[r2SCAN] monoclinic Co2La8N in C2/m, no. 12: average Bader volume of La = 32.3 Å³, average Bader volume of Co = 25.5 Å³, average Bader volume of N = 15.4 Å³
[r2SCAN] monoclinic GePt5 in C2/m, no. 12: average Bader volume of Pt = 16.1 Å³, average Bader volume of Ge = 11.8 Å³